Simulation summary

| crystal | case | functional | remark | nearest-neighbor distance of Rh [Å] |
|---|---|---|---|---|
| single Rh interstitial in a-C:H with 36% H content | charge +1, mean over cells' lowest sites | r2SCAN | this method missed its lab check; the glass is a bond-switching model | 2.08 |